{"formula": "CoAl", "sg": "Pm-3m", "case": "randomly placed Co vacancies, 11.8 per 100 lattice sites, or 24% of the Co sites", "xc": "DFT (PBEsol)", "smallest nearest-neighbour separation between cobalt atoms [angstrom]": 2.68, "smallest separation between any cobalt atom and its nearest aluminum neighbour [angstrom]": 2.34, "smallest nearest-neighbour separation between aluminum atoms [angstrom]": 2.64}
{"formula": "CoSi₂", "sg": "No. 225", "case": "randomly placed Co vacancies, 12.1 per 100 lattice sites, or 36% of the Co sites", "xc": "DFT (PBEsol)", "smallest nearest-neighbour separation between cobalt atoms [angstrom]": 3.46, "smallest separation between any cobalt atom and its nearest silicon neighbour [angstrom]": 2.23, "smallest nearest-neighbour separation between silicon atoms [angstrom]": 2.33}